Simulation summary

Calculations on Ga1 In3 O6 (R3) with MACE-MPA-0+D3(BJ) (machine-learned potential) yield a volume of 12.1 Å³/atom.
Calculations on a neutral H interstitial in In (Fm-3m) (27-atom cell) with DFT (PBE) yield a density of states within about 0.4 eV of the Fermi level of 0.457 states/eV per atom.